{"formula": "TiSeS", "sg": "P2₁/m", "xc": "rev-vdW-DF2", "net moment [μB/atom]": 0.00}
{"formula": "NaLuO₂", "sg": "C2/m", "xc": "DFT-PBEsol", "net moment [μB/atom]": 0.00}